Computed values

compound	system	functional	remark	Arrhenius activation energy for reaction from the adsorbed state (250 °C) [eV]	lg(k/s⁻¹) for the reaction starting from the adsorbed state, 250 °C	lg(k_rev/s⁻¹), T = 250 °C	log10 of the reactive sticking coefficient at 250 °C
non-crystalline SiO2 with 4.1 surface OH groups per square nanometer	reaction O-H* + HfCp(NMe2)3 → O-Hf(C5H5)(NMe2)2* + HNMe2 (HfCp(NMe2)3 = (cyclopentadienyl)tris(dimethylamido)hafnium) at a full inhibitor layer of bis(dimethylamino)dimethylsilane (bound by SiMe2(NMe2)2 + H* → SiC4H12N* + C2H7N; 2.1 per nm²), less one molecule per cell,, 1.45 nm² surface unit cell, gas-phase pressure of 10 Pa	transition-state theory on optB88-vdW//r²SCAN+rVV10	not checked against measurements; one patch of a glass that a learned potential made; the reference layer relaxed to a lower form; the slab has a lower form; with estimated vibrations	0.09	11.4	5.3	0.0